Relaxed structures from a DFT study of As on Si's site near the interface of pseudomorphic Si0.75Ge0.25 on Si(001)

They can include metastable forms and reference structures, such as a clean host or a free molecule. Learned potentials proposed many of the starting structures, and made any amorphous part.

A periodic cell (AsGe30Si209, charge +1), relaxed in HSE06:
240
Lattice="12.174 0 0 0 12.174 0 0 0 32.9198" pbc="T T T"
Si 7.914 0.599 0.685
Si 11.563 1.855 0.691
Si 3.037 3.031 0.71
Si 6.679 4.288 0.688
Ge 10.343 5.475 0.714
Si 1.829 6.684 0.708
Si 5.469 7.927 0.705
Ge 9.12 9.135 0.713
Ge 0.63 10.307 0.69
Si 4.27 11.565 0.714
Ge 0.012 0.026 2.086
Si 3.659 1.215 2.079
Ge 7.31 2.444 2.081
Si 10.969 3.632 2.105
Si 2.405 4.849 2.059
Si 6.106 6.11 2.052
Si 9.752 7.31 2.12
Si 1.231 8.478 2.108
Si 4.856 9.739 2.086
Si 8.469 10.98 2.087
Ge 4.248 5.497 3.436
Si 7.911 6.711 3.435
Si 1.865 0.611 3.466
Si 5.468 1.796 3.46
Si 9.164 3.029 3.476
Si 0.603 4.276 3.459
Si 11.582 7.893 3.476
Si 3.04 9.136 3.465
Si 6.668 10.354 3.46
Ge 10.304 11.569 3.497
Si 6.088 0.004 4.838
Si 3.61 7.319 4.839
Si 7.294 8.517 4.787
Si 10.974 9.709 4.827
Si 2.468 10.975 4.822
Si 9.719 1.246 4.895
Ge 1.209 2.435 4.869
Ge 4.869 3.626 4.876
Ge 8.533 4.879 4.853
Si 0.005 6.077 4.856
Si 7.886 0.643 6.222
Si 1.822 6.682 6.223
Ge 5.479 7.883 6.203
Ge 9.135 9.078 6.2
Ge 0.62 10.37 6.221
Si 4.261 11.618 6.199
Si 11.533 1.826 6.272
Si 3.03 3.05 6.285
Si 6.708 4.252 6.263
Si 10.384 5.464 6.251
Si 0 0.03 7.643
Si 3.657 1.226 7.619
Si 7.303 2.44 7.62
Si 10.957 3.651 7.64
Si 2.428 4.878 7.623
Si 6.079 6.05 7.624
Si 9.721 7.246 7.617
Si 1.208 8.498 7.579
Ge 4.882 9.787 7.596
Ge 8.541 10.977 7.611
Si 1.834 0.632 8.988
Si 5.477 1.856 8.979
Si 9.124 3.03 8.996
Si 0.613 4.266 8.999
Si 4.261 5.442 8.987
Si 7.903 6.646 8.972
Ge 11.554 7.916 9
Ge 3.005 9.144 8.997
Si 6.712 10.356 8.999
Si 10.377 11.577 9.023
Ge 6.12 0.028 10.376
Si 9.732 1.213 10.367
Si 1.255 2.454 10.357
Si 4.865 3.644 10.382
Si 8.482 4.842 10.352
Si 0.026 6.076 10.381
Ge 3.659 7.268 10.404
Ge 7.315 8.502 10.373
Si 10.952 9.763 10.409
Si 2.375 10.988 10.37
Ge 11.592 1.798 11.743
Ge 10.318 5.508 11.73
Si 7.954 0.629 11.789
Si 3.044 3.054 11.759
Si 6.685 4.256 11.752
Si 1.809 6.67 11.789
Si 5.499 7.87 11.792
Si 9.136 9.163 11.776
Si 0.607 10.344 11.764
Ge 4.22 11.58 11.758
Si 3.61 1.24 13.148
Si 7.322 2.455 13.124
Si 2.448 4.865 13.147
Si 9.69 7.337 13.134
Si 1.241 8.525 13.114
Ge 10.954 3.661 13.175
Si 6.094 6.062 13.158
Ge 4.884 9.714 13.177
Si 8.53 10.97 13.153
Si 0.01 12.132 13.16
Si 1.823 0.574 14.516
Ge 5.476 1.832 14.524
Si 9.091 3.074 14.537
Si 0.652 4.254 14.52
Si 4.261 5.473 14.526
Si 7.904 6.701 14.526
Ge 11.553 7.947 14.496
Si 3.019 9.105 14.541
Si 6.732 10.361 14.55
Si 10.355 11.56 14.517
Ge 9.712 1.221 15.91
Ge 1.23 2.416 15.92
Si 4.875 3.683 15.922
Si 8.508 4.888 15.905
Ge 12.172 6.072 15.919
Si 3.672 7.306 15.898
Si 7.313 8.524 15.897
Si 10.93 9.76 15.916
Si 2.449 10.941 15.893
Si 6.087 12.155 15.92
Si 0.59 10.407 17.241
Si 7.875 0.597 17.306
Si 11.554 1.825 17.31
Si 3.078 3.057 17.296
Si 6.699 4.274 17.279
Si 10.321 5.452 17.296
Si 1.878 6.651 17.271
Si 5.491 7.915 17.266
Si 9.12 9.133 17.28
Si 4.254 11.567 17.272
Si 3.663 1.22 18.647
Si 7.296 2.442 18.646
Si 6.096 6.096 18.642
Si 9.73 7.3 18.628
As 1.223 8.531 18.645
Si 4.876 9.742 18.623
Si 12.167 0.007 18.674
Si 10.945 3.645 18.666
Si 2.45 4.86 18.682
Si 8.505 10.949 18.652
Si 1.833 0.621 20.008
Si 5.481 1.828 20.015
Si 9.119 3.038 20.017
Si 0.604 4.256 20.013
Si 4.282 5.48 20.018
Si 7.915 6.7 20.015
Si 11.521 7.897 20.041
Si 3.092 9.151 20.046
Si 6.686 10.343 20.019
Si 10.331 11.563 20.012
Si 6.088 0.002 21.373
Si 9.733 1.216 21.377
Si 1.217 2.436 21.378
Si 4.873 3.65 21.379
Si 8.518 4.869 21.372
Si 0.013 6.076 21.382
Si 3.652 7.29 21.382
Si 7.301 8.521 21.375
Si 10.955 9.754 21.38
Si 2.426 10.975 21.381
Si 7.911 0.604 22.737
Si 11.562 1.826 22.732
Si 3.043 3.047 22.734
Si 6.697 4.26 22.737
Si 10.342 5.481 22.732
Si 1.826 6.699 22.746
Si 5.479 7.918 22.739
Si 9.127 9.125 22.736
Si 0.608 10.35 22.742
Si 4.266 11.566 22.735
Si 12.171 0.005 24.098
Si 3.649 1.219 24.093
Si 7.305 2.433 24.095
Si 10.957 3.654 24.092
Si 2.434 4.868 24.098
Si 6.084 6.085 24.095
Si 9.739 7.303 24.096
Si 1.216 8.525 24.102
Si 4.869 9.741 24.097
Si 8.524 10.956 24.097
Si 1.825 0.612 25.455
Si 5.477 1.824 25.451
Si 9.13 3.043 25.452
Si 0.606 4.263 25.455
Si 4.26 5.478 25.455
Si 7.911 6.694 25.454
Si 11.562 7.914 25.458
Si 3.044 9.134 25.456
Si 6.697 10.346 25.455
Si 10.347 11.566 25.458
Si 6.085 -0.001 26.812
Si 9.739 1.22 26.817
Si 1.216 2.438 26.815
Si 4.868 3.65 26.811
Si 8.518 4.866 26.813
Si 12.171 6.088 26.817
Si 3.651 7.305 26.811
Si 7.305 8.52 26.813
Si 10.956 9.741 26.817
Si 2.434 10.961 26.814
Si 7.909 0.609 28.172
Si 11.566 1.83 28.177
Si 3.045 3.046 28.173
Si 6.691 4.257 28.173
Si 10.343 5.475 28.173
Si 1.826 6.699 28.172
Si 5.478 7.91 28.168
Si 9.129 9.133 28.175
Si 0.611 10.35 28.172
Si 4.259 11.567 28.174
Si 0.005 0.002 29.531
Si 3.652 1.221 29.535
Si 7.298 2.431 29.535
Si 10.955 3.654 29.54
Si 2.436 4.873 29.53
Si 6.078 6.083 29.529
Si 9.732 7.301 29.528
Si 1.221 8.525 29.532
Si 4.872 9.735 29.524
Si 8.52 10.96 29.534
Si 1.828 0.61 30.895
Si 5.473 1.827 30.903
Si 9.123 3.039 30.893
Si 0.615 4.265 30.892
Si 4.255 5.48 30.899
Si 7.901 6.696 30.884
Si 11.563 7.908 30.878
Si 3.054 9.125 30.89
Si 6.69 10.35 30.889
Si 10.351 11.574 30.886
Si 8.493 4.866 32.237
Si 0.019 6.098 32.245
Si 7.273 8.515 32.241
Si 10.952 9.735 32.219
Si 2.475 10.961 32.24
Si 9.742 1.218 32.259
Si 1.22 2.438 32.254
Si 4.855 3.654 32.264
Si 3.649 7.304 32.267
Si 6.085 12.171 32.258

A periodic cell (AsGe30Si209, net moment 1 μB), relaxed in HSE06:
240
Lattice="12.174 0 0 0 12.174 0 0 0 32.9198" pbc="T T T"
Si 7.914 0.599 0.685
Si 11.563 1.856 0.691
Si 3.037 3.032 0.709
Si 6.678 4.289 0.687
Ge 10.343 5.475 0.714
Si 1.829 6.684 0.708
Si 5.468 7.927 0.705
Ge 9.12 9.136 0.713
Ge 0.629 10.308 0.689
Si 4.269 11.566 0.714
Ge 0.012 0.026 2.086
Si 3.659 1.216 2.078
Ge 7.31 2.444 2.081
Si 10.969 3.632 2.105
Si 2.405 4.85 2.058
Si 6.106 6.111 2.052
Si 9.751 7.31 2.12
Si 1.231 8.478 2.108
Si 4.856 9.739 2.086
Si 8.469 10.98 2.087
Ge 4.248 5.497 3.435
Si 7.911 6.711 3.434
Si 1.865 0.611 3.465
Si 5.469 1.796 3.459
Si 9.164 3.03 3.476
Si 0.603 4.276 3.458
Si 11.582 7.893 3.476
Si 3.039 9.136 3.465
Si 6.668 10.354 3.46
Ge 10.304 11.57 3.497
Si 6.088 0.004 4.838
Si 3.61 7.319 4.839
Si 7.295 8.517 4.787
Si 10.974 9.709 4.827
Si 2.468 10.975 4.822
Si 9.719 1.246 4.895
Ge 1.209 2.435 4.868
Ge 4.869 3.626 4.876
Ge 8.533 4.879 4.853
Si 0.005 6.077 4.855
Si 7.886 0.643 6.222
Si 1.822 6.681 6.223
Ge 5.48 7.883 6.203
Ge 9.135 9.078 6.201
Ge 0.621 10.37 6.221
Si 4.261 11.619 6.199
Si 11.533 1.827 6.271
Si 3.03 3.05 6.285
Si 6.708 4.252 6.263
Si 10.384 5.464 6.252
Si 0 0.03 7.643
Si 3.657 1.226 7.619
Si 7.304 2.44 7.62
Si 10.958 3.65 7.639
Si 2.429 4.878 7.623
Si 6.08 6.05 7.625
Si 9.721 7.245 7.618
Si 1.209 8.497 7.579
Ge 4.883 9.787 7.596
Ge 8.541 10.977 7.611
Si 1.835 0.632 8.988
Si 5.477 1.856 8.979
Si 9.126 3.03 8.995
Si 0.615 4.266 8.999
Si 4.261 5.441 8.988
Si 7.904 6.645 8.972
Ge 11.555 7.916 9
Ge 3.006 9.144 8.997
Si 6.713 10.356 8.999
Si 10.378 11.577 9.024
Ge 6.12 0.029 10.376
Si 9.732 1.213 10.367
Si 1.256 2.454 10.357
Si 4.866 3.644 10.383
Si 8.484 4.841 10.352
Si 0.027 6.075 10.381
Ge 3.66 7.267 10.406
Ge 7.316 8.502 10.374
Si 10.953 9.763 10.409
Si 2.376 10.988 10.37
Ge 11.593 1.797 11.744
Ge 10.319 5.508 11.73
Si 7.954 0.629 11.788
Si 3.045 3.054 11.759
Si 6.688 4.256 11.752
Si 1.81 6.67 11.789
Si 5.501 7.87 11.793
Si 9.137 9.163 11.776
Si 0.608 10.343 11.765
Ge 4.221 11.58 11.758
Si 3.611 1.24 13.148
Si 7.324 2.454 13.124
Si 2.449 4.865 13.148
Si 9.691 7.337 13.134
Si 1.242 8.524 13.115
Ge 10.955 3.661 13.176
Si 6.097 6.06 13.156
Ge 4.885 9.712 13.178
Si 8.53 10.97 13.152
Si 0.011 12.131 13.161
Si 1.825 0.572 14.518
Ge 5.477 1.832 14.525
Si 9.091 3.074 14.537
Si 0.654 4.255 14.522
Si 4.265 5.473 14.525
Si 7.907 6.701 14.525
Ge 11.554 7.947 14.497
Si 3.02 9.104 14.543
Si 10.355 11.56 14.516
Si 6.733 10.36 14.55
Ge 9.713 1.22 15.911
Ge 1.231 2.415 15.921
Si 4.875 3.683 15.923
Si 8.51 4.888 15.906
Ge 0.003 6.073 15.921
Si 3.675 7.304 15.897
Si 7.314 8.523 15.897
Si 10.929 9.761 15.915
Si 2.448 10.939 15.896
Si 6.087 12.153 15.922
Si 0.587 10.408 17.24
Si 7.876 0.596 17.307
Si 11.555 1.824 17.312
Si 3.078 3.057 17.297
Si 6.7 4.274 17.28
Si 10.322 5.454 17.296
Si 1.885 6.651 17.269
Si 5.491 7.916 17.265
Si 9.122 9.132 17.279
Si 4.254 11.565 17.272
Si 3.663 1.219 18.647
Si 7.297 2.442 18.645
Si 6.095 6.097 18.641
Si 9.732 7.301 18.63
As 1.223 8.53 18.646
Si 4.873 9.74 18.623
Si 12.167 0.005 18.674
Si 10.945 3.646 18.666
Si 2.451 4.86 18.681
Si 8.506 10.947 18.653
Si 1.832 0.62 20.009
Si 5.481 1.827 20.014
Si 9.119 3.039 20.018
Si 0.605 4.257 20.014
Si 4.281 5.48 20.018
Si 7.917 6.7 20.015
Si 11.517 7.901 20.047
Si 3.095 9.149 20.049
Si 6.684 10.342 20.017
Si 10.331 11.563 20.014
Si 6.086 0 21.372
Si 9.732 1.216 21.378
Si 1.216 2.436 21.377
Si 4.873 3.65 21.379
Si 8.519 4.87 21.371
Si 0.011 6.078 21.381
Si 3.653 7.29 21.383
Si 7.3 8.521 21.375
Si 10.952 9.755 21.382
Si 2.425 10.973 21.38
Si 7.909 0.605 22.737
Si 11.561 1.826 22.732
Si 3.043 3.047 22.733
Si 6.698 4.261 22.737
Si 10.343 5.482 22.73
Si 1.827 6.699 22.744
Si 5.479 7.918 22.739
Si 9.125 9.126 22.737
Si 0.606 10.351 22.741
Si 4.264 11.566 22.733
Si 12.169 0.005 24.098
Si 3.647 1.219 24.093
Si 7.304 2.433 24.094
Si 10.956 3.654 24.093
Si 2.434 4.868 24.098
Si 6.084 6.086 24.095
Si 9.738 7.303 24.096
Si 1.215 8.525 24.1
Si 4.867 9.742 24.096
Si 8.52 10.956 24.098
Si 1.823 0.613 25.455
Si 5.476 1.825 25.451
Si 9.129 3.044 25.452
Si 0.606 4.263 25.456
Si 4.26 5.479 25.455
Si 7.912 6.695 25.454
Si 11.562 7.915 25.457
Si 3.043 9.134 25.456
Si 6.694 10.347 25.456
Si 10.345 11.567 25.458
Si 6.083 0 26.813
Si 9.738 1.22 26.817
Si 1.216 2.438 26.815
Si 4.868 3.65 26.811
Si 8.517 4.866 26.813
Si 12.171 6.088 26.816
Si 3.65 7.306 26.81
Si 7.304 8.521 26.813
Si 10.955 9.741 26.816
Si 2.433 10.961 26.813
Si 7.908 0.61 28.172
Si 11.565 1.831 28.176
Si 3.044 3.046 28.172
Si 6.69 4.257 28.173
Si 10.343 5.475 28.172
Si 1.826 6.699 28.171
Si 5.477 7.91 28.167
Si 9.128 9.133 28.174
Si 0.609 10.35 28.172
Si 4.258 11.568 28.175
Si 0.004 0.003 29.53
Si 3.651 1.222 29.535
Si 7.297 2.432 29.535
Si 10.954 3.654 29.54
Si 2.436 4.874 29.53
Si 6.077 6.083 29.529
Si 9.732 7.301 29.527
Si 1.22 8.526 29.531
Si 4.871 9.736 29.524
Si 8.519 10.961 29.533
Si 1.827 0.61 30.895
Si 5.473 1.828 30.903
Si 9.123 3.04 30.893
Si 0.615 4.266 30.892
Si 4.255 5.481 30.899
Si 7.9 6.697 30.883
Si 11.562 7.908 30.877
Si 3.053 9.126 30.889
Si 6.69 10.35 30.888
Si 10.35 11.575 30.886
Si 8.493 4.867 32.236
Si 0.019 6.098 32.245
Si 7.273 8.515 32.24
Si 10.952 9.735 32.218
Si 2.474 10.961 32.239
Si 9.742 1.219 32.259
Si 1.219 2.438 32.254
Si 4.855 3.654 32.263
Si 3.648 7.305 32.266
Si 6.085 12.171 32.258

A periodic cell (AsGe60Si419, charge +1), relaxed in HSE06:
480
Lattice="12.174 12.174 0 -12.174 12.174 0 0 0 32.9198" pbc="T T T"
Si -0.611 1.855 0.691
Ge -1.831 5.475 0.713
Si 1.83 6.684 0.707
Si -6.705 7.927 0.705
Si 5.468 7.927 0.705
Ge -3.054 9.136 0.713
Ge 9.12 9.135 0.713
Ge 0.63 10.308 0.689
Si -7.904 11.566 0.714
Si 4.27 11.565 0.714
Si -4.26 12.773 0.685
Si 7.914 12.773 0.685
Si -0.61 14.029 0.691
Si -9.137 15.206 0.709
Si 3.037 15.205 0.709
Si -5.495 16.462 0.687
Si 6.679 16.462 0.687
Ge -1.831 17.648 0.713
Si 1.83 18.857 0.707
Ge 0.63 22.482 0.689
Ge 0.013 0.026 2.086
Si -1.205 3.633 2.105
Si 2.405 4.849 2.058
Si -6.067 6.111 2.052
Si 6.106 6.11 2.052
Si -2.422 7.31 2.119
Si 1.231 8.478 2.107
Si -7.318 9.739 2.086
Si 4.856 9.739 2.086
Si -3.704 10.98 2.086
Si 8.469 10.98 2.086
Ge 0.013 12.2 2.086
Si -8.515 13.39 2.079
Si 3.659 13.389 2.079
Ge -4.864 14.618 2.081
Ge 7.31 14.618 2.081
Si -1.205 15.806 2.105
Si 2.406 17.023 2.058
Si -2.422 19.484 2.119
Si 1.231 20.652 2.107
Ge 4.248 5.497 3.437
Si -4.263 6.711 3.435
Ge 4.249 17.671 3.436
Si -4.263 18.885 3.435
Si -3.01 3.03 3.477
Si 0.603 4.276 3.459
Si -0.592 7.894 3.476
Si -9.134 9.136 3.465
Si 3.04 9.136 3.465
Si -5.505 10.354 3.46
Si 6.669 10.354 3.46
Ge -1.869 11.569 3.497
Ge 10.304 11.569 3.497
Si -10.309 12.785 3.467
Si 1.865 12.785 3.467
Si -6.705 13.97 3.46
Si 5.469 13.97 3.46
Si -3.01 15.203 3.477
Si 0.603 16.449 3.459
Si -0.592 20.067 3.476
Si 3.61 7.32 4.84
Si -4.879 8.517 4.787
Si 7.294 8.517 4.787
Si -1.2 9.709 4.827
Si -9.706 10.975 4.822
Si 2.468 10.975 4.823
Si -6.086 12.177 4.838
Si 6.088 12.177 4.838
Si 3.61 19.494 4.839
Si -1.2 21.882 4.827
Ge 1.209 2.435 4.87
Ge -3.641 4.879 4.853
Si 0.005 6.077 4.856
Si -2.455 13.419 4.895
Si 9.719 13.42 4.895
Ge 1.209 14.609 4.87
Ge -7.305 15.8 4.877
Ge 4.869 15.8 4.877
Ge -3.641 17.053 4.853
Si 0.005 18.251 4.856
Si 1.822 6.682 6.225
Ge -6.694 7.883 6.204
Ge 5.479 7.883 6.204
Ge -3.039 9.078 6.202
Ge 0.621 10.369 6.223
Si -7.913 11.618 6.199
Si 4.261 11.618 6.2
Si -4.288 12.816 6.223
Si 7.885 12.816 6.223
Si 1.822 18.856 6.224
Ge -3.039 21.252 6.201
Ge 0.62 22.544 6.222
Si -0.641 1.827 6.273
Si 3.029 3.05 6.286
Si -1.79 5.464 6.253
Si -0.641 14 6.273
Si 3.03 15.223 6.287
Si -5.466 16.426 6.264
Si 6.708 16.426 6.264
Si -1.79 17.638 6.252
Si -0.001 0.03 7.644
Si -1.216 3.651 7.641
Si 2.428 4.878 7.625
Si -2.452 7.246 7.619
Si 1.208 8.498 7.582
Ge -7.291 9.787 7.597
Ge 4.882 9.787 7.598
Ge -3.633 10.977 7.613
Ge 8.54 10.976 7.612
Si 0 12.203 7.645
Si -8.518 13.4 7.62
Si 3.657 13.399 7.621
Si -4.871 14.614 7.621
Si 7.303 14.614 7.621
Si -1.216 15.825 7.64
Si 2.429 17.052 7.624
Si -6.095 18.225 7.626
Si 6.08 18.225 7.625
Si -2.453 19.42 7.618
Si 1.208 20.672 7.58
Si 0.614 4.267 9.002
Si 4.261 5.443 8.99
Si -4.27 6.646 8.975
Ge -0.619 7.916 9.004
Ge 3.005 9.144 9.001
Si -5.462 10.356 9.002
Si 6.711 10.356 9.001
Si -1.797 11.576 9.026
Si 10.376 11.577 9.024
Si -10.34 12.806 8.989
Si 1.834 12.805 8.991
Si -6.698 14.03 8.98
Si 5.477 14.029 8.982
Si -3.049 15.204 8.997
Si 9.124 15.204 8.998
Si 0.614 16.44 9.001
Si 4.262 17.616 8.988
Si -4.271 18.82 8.974
Ge -0.62 20.09 9.002
Ge 3.005 21.318 8.998
Si 1.255 2.454 10.358
Si -3.691 4.843 10.355
Si 0.027 6.076 10.386
Ge 3.658 7.268 10.409
Ge -4.857 8.502 10.376
Ge 7.314 8.502 10.376
Si -1.221 9.763 10.413
Si -9.799 10.988 10.371
Si 2.374 10.987 10.374
Ge -6.055 12.203 10.377
Ge 6.119 12.201 10.379
Si -2.442 13.387 10.369
Si 9.731 13.386 10.368
Si 1.254 14.628 10.359
Si -7.309 15.818 10.383
Si 4.866 15.819 10.383
Si -3.691 17.016 10.353
Si 0.026 18.249 10.383
Ge 3.66 19.442 10.406
Si -1.223 21.937 10.41
Ge -0.583 1.798 11.745
Ge -1.856 5.509 11.735
Ge -0.581 13.97 11.747
Ge -1.856 17.682 11.732
Si 3.043 3.055 11.761
Si 1.808 6.672 11.795
Si -6.674 7.87 11.795
Si 5.498 7.872 11.797
Si -3.036 9.161 11.78
Si 9.136 9.163 11.778
Si 0.607 10.342 11.771
Ge -7.954 11.58 11.76
Ge 4.22 11.579 11.763
Si -4.221 12.803 11.789
Si 7.954 12.803 11.791
Si 3.045 15.228 11.759
Si -5.488 16.43 11.753
Si 6.685 16.43 11.755
Si 1.809 18.844 11.79
Si 0.606 22.518 11.766
Si -2.477 7.339 13.141
Si 1.239 8.524 13.125
Si -8.563 13.415 13.149
Si 3.609 13.415 13.149
Si -4.852 14.629 13.126
Si 7.322 14.629 13.128
Si 2.448 17.039 13.148
Si -2.485 19.511 13.136
Si 1.24 20.699 13.116
Ge -1.218 3.66 13.177
Si 2.448 4.865 13.151
Ge -7.289 9.714 13.18
Ge 4.878 9.712 13.184
Si -3.643 10.972 13.154
Si 8.529 10.97 13.156
Si 0.01 12.132 13.165
Ge -1.22 15.834 13.177
Si -6.081 18.234 13.159
Si 6.096 18.236 13.161
Si 0.011 24.307 13.161
Si 0.648 4.259 14.524
Si 4.263 5.479 14.528
Si -4.267 6.701 14.529
Ge -0.62 7.946 14.512
Si -1.82 11.554 14.52
Si 10.354 11.562 14.518
Si -10.351 12.75 14.519
Si 1.828 12.744 14.519
Ge -6.698 14.007 14.527
Ge 5.475 14.004 14.526
Si -3.084 15.247 14.54
Si 9.091 15.25 14.539
Si 0.652 16.426 14.523
Si 4.262 17.646 14.527
Si -4.272 18.877 14.528
Ge -0.621 20.121 14.498
Si 3.019 21.278 14.542
Si 3.018 9.105 14.555
Si -5.439 10.359 14.552
Si 6.73 10.36 14.553
Ge 1.233 2.42 15.921
Si -3.66 4.89 15.91
Ge 0.02 6.073 15.932
Si 3.657 7.294 15.908
Si -4.855 8.524 15.902
Si 7.307 8.523 15.902
Si -1.229 9.772 15.926
Si -9.724 10.941 15.894
Si 2.43 10.94 15.904
Si -6.085 12.154 15.921
Si 6.081 12.152 15.925
Ge -2.458 13.393 15.911
Ge 9.713 13.397 15.912
Ge 1.228 14.586 15.921
Si -7.302 15.858 15.922
Si 4.874 15.855 15.924
Si -3.668 17.062 15.906
Ge -0.002 18.245 15.92
Si 3.673 19.479 15.9
Si -1.245 21.935 15.917
Si 0.59 22.582 17.242
Si -0.618 1.83 17.311
Si -1.847 5.463 17.296
Si 1.865 6.703 17.31
Si -6.68 7.913 17.266
Si 5.48 7.921 17.267
Si -3.043 9.128 17.281
Si 9.117 9.136 17.28
Si 0.606 10.357 17.279
Si -7.918 11.565 17.273
Si 4.249 11.556 17.273
Si -4.295 12.769 17.308
Si 7.874 12.771 17.306
Si -0.62 13.997 17.317
Si -9.096 15.232 17.302
Si 3.077 15.226 17.297
Si -5.478 16.45 17.282
Si 6.7 16.447 17.279
Si -1.856 17.629 17.297
Si 1.878 18.824 17.272
Si -6.079 6.094 18.643
Si 6.088 6.1 18.641
Si -2.432 7.304 18.645
Si 1.222 8.532 18.645
Si -7.295 9.739 18.623
Si 4.864 9.738 18.64
Si -8.509 13.393 18.645
Si 3.659 13.387 18.647
Si -4.878 14.616 18.645
Si 7.296 14.616 18.647
Si -2.447 19.476 18.628
As 1.223 20.705 18.644
Si -0.005 0.01 18.674
Si -1.225 3.653 18.666
Si 2.447 4.872 18.664
Si -3.661 10.945 18.652
Si 8.506 10.951 18.654
Si -0.003 12.169 18.657
Si -1.231 15.82 18.664
Si 2.449 17.031 18.681
Si 0.61 4.267 20.012
Si 4.271 5.485 20.017
Si -4.257 6.7 20.009
Si -0.604 7.913 20.003
Si 3.043 9.136 20.01
Si -9.08 9.151 20.046
Si -5.484 10.342 20.017
Si 6.684 10.343 20.012
Si -1.833 11.558 20.012
Si 10.333 11.566 20.011
Si -10.339 12.797 20.008
Si 1.828 12.783 20.007
Si -6.693 14.003 20.015
Si 5.479 13.999 20.012
Si -3.055 15.211 20.017
Si 9.121 15.215 20.015
Si 0.603 16.427 20.013
Si 4.28 17.651 20.017
Si -4.264 18.875 20.014
Si -0.654 20.071 20.04
Si 1.216 2.442 21.373
Si -3.655 4.871 21.371
Si 0.001 6.092 21.371
Si 3.651 7.31 21.372
Si -4.87 8.519 21.374
Si 7.298 8.523 21.374
Si -1.218 9.734 21.369
Si -9.747 10.976 21.379
Si 2.437 10.96 21.371
Si -6.084 12.175 21.37
Si 6.087 12.173 21.372
Si -2.439 13.385 21.372
Si 9.733 13.393 21.376
Si 1.218 14.604 21.373
Si -7.302 15.829 21.374
Si 4.873 15.821 21.378
Si -3.658 17.043 21.369
Si 0.012 18.249 21.38
Si 3.653 19.463 21.381
Si -1.219 21.929 21.379
Si -0.61 1.828 22.73
Si 3.043 3.049 22.731
Si -1.826 5.48 22.728
Si 1.826 6.699 22.732
Si -6.693 7.918 22.736
Si 5.475 7.913 22.735
Si -3.043 9.129 22.733
Si 9.125 9.125 22.733
Si 0.608 10.349 22.728
Si -7.907 11.567 22.733
Si 4.26 11.568 22.732
Si -4.261 12.778 22.735
Si 7.911 12.779 22.734
Si -0.612 13.998 22.73
Si 3.042 15.219 22.732
Si -5.479 16.435 22.735
Si 6.698 16.434 22.734
Si -1.833 17.654 22.73
Si 1.826 18.873 22.744
Si 0.608 22.524 22.74
Si -0.003 0.007 24.095
Si -1.219 3.655 24.091
Si 2.433 4.873 24.091
Si 6.085 6.087 24.093
Si -2.435 7.303 24.091
Si 1.216 8.525 24.091
Si -7.305 9.741 24.095
Si 4.869 9.742 24.092
Si -3.651 10.954 24.095
Si 8.524 10.957 24.094
Si -0.001 12.173 24.091
Si -8.525 13.395 24.089
Si 3.651 13.393 24.092
Si -4.869 14.607 24.091
Si 7.305 14.607 24.093
Si -1.217 15.826 24.088
Si 2.434 17.04 24.096
Si 6.084 18.259 24.093
Si -2.436 19.477 24.094
Si 1.216 20.699 24.1
Si 3.042 9.133 25.45
Si -6.696 13.999 25.449
Si -3.043 3.042 25.451
Si 0.607 4.264 25.451
Si 4.259 5.478 25.451
Si -4.261 6.695 25.451
Si -0.61 7.914 25.451
Si -9.13 9.134 25.455
Si -5.478 10.347 25.454
Si 6.695 10.346 25.452
Si -1.826 11.566 25.454
Si 10.347 11.567 25.456
Si -10.349 12.787 25.452
Si 1.824 12.785 25.45
Si 5.477 13.999 25.45
Si -3.044 15.217 25.45
Si 0.606 16.436 25.453
Si 4.26 17.652 25.453
Si -4.262 18.867 25.453
Si -0.612 20.087 25.456
Si 1.216 2.44 26.812
Si -3.656 4.866 26.811
Si -0.003 6.089 26.812
Si 3.65 7.306 26.806
Si -4.868 8.52 26.811
Si 7.306 8.52 26.811
Si -1.217 9.74 26.812
Si -9.74 10.962 26.812
Si 2.435 10.96 26.809
Si -6.09 12.174 26.811
Si 6.085 12.173 26.81
Si -2.434 13.393 26.814
Si 9.739 13.394 26.816
Si 1.217 14.611 26.812
Si -7.306 15.825 26.808
Si 4.869 15.824 26.81
Si -3.655 17.039 26.811
Si -0.002 18.261 26.815
Si 3.651 19.479 26.809
Si -1.218 21.915 26.815
Si -0.607 1.83 28.174
Si 3.045 3.046 28.17
Si -1.83 5.475 28.17
Si 1.826 6.699 28.168
Si -6.695 7.91 28.166
Si 5.478 7.91 28.164
Si -3.044 9.133 28.172
Si 9.129 9.132 28.173
Si 0.611 10.35 28.169
Si -7.915 11.568 28.173
Si 4.259 11.567 28.171
Si -4.265 12.783 28.17
Si 7.909 12.783 28.171
Si -0.608 14.004 28.174
Si 3.045 15.219 28.171
Si -5.483 16.431 28.171
Si 6.692 16.431 28.172
Si -1.831 17.648 28.172
Si 1.826 18.873 28.17
Si 0.611 22.524 28.171
Si 0.005 0.003 29.529
Si -1.219 3.654 29.538
Si 2.436 4.874 29.527
Si 6.078 6.083 29.527
Si -2.441 7.301 29.525
Si 1.221 8.525 29.529
Si -7.302 9.735 29.523
Si 4.872 9.735 29.522
Si -3.654 10.96 29.531
Si 8.52 10.96 29.533
Si 0.005 12.176 29.528
Si -8.522 13.396 29.534
Si 3.652 13.395 29.533
Si -4.876 14.605 29.533
Si 7.298 14.605 29.534
Si -1.218 15.827 29.539
Si 2.437 17.047 29.529
Si 6.078 18.257 29.528
Si -2.441 19.475 29.526
Si 1.221 20.699 29.53
Si 0.616 4.265 30.89
Si 4.255 5.48 30.898
Si -4.272 6.697 30.883
Si -0.611 7.908 30.876
Si -9.12 9.126 30.889
Si 3.054 9.125 30.888
Si 6.69 10.35 30.887
Si -5.483 10.35 30.887
Si -1.823 11.574 30.884
Si 10.351 11.574 30.885
Si -10.346 12.784 30.894
Si 1.828 12.783 30.893
Si -6.7 14.002 30.902
Si 5.473 14.001 30.902
Si -3.051 15.213 30.892
Si 9.124 15.213 30.892
Si 0.616 16.439 30.891
Si 4.256 17.654 30.898
Si -4.273 18.87 30.882
Si -0.611 20.082 30.877
Si -3.68 4.867 32.236
Si 0.019 6.098 32.243
Si -4.9 8.515 32.24
Si 7.273 8.515 32.24
Si -1.221 9.735 32.218
Si -9.699 10.961 32.239
Si 2.475 10.96 32.238
Si -3.68 17.04 32.236
Si 0.02 18.272 32.244
Si -1.221 21.909 32.218
Si 1.22 2.438 32.253
Si 3.649 7.304 32.265
Si -6.088 12.171 32.257
Si 6.085 12.171 32.257
Si -2.432 13.392 32.258
Si 9.742 13.393 32.258
Si 1.22 14.611 32.253
Si -7.318 15.828 32.262
Si 4.856 15.828 32.263
Si 3.65 19.478 32.266
